DFT results

| Formula | Space group | Functional | Remark | Mixing energy relative to Zr6CO2 and Hf6CO2 in the P-31m structure [meV atom⁻¹] |
|---|---|---|---|---|
| Hf4Zr2CO2 | C2/m | LAK | doubtful: it includes the strain energy of another functional's geometry | -1.115 |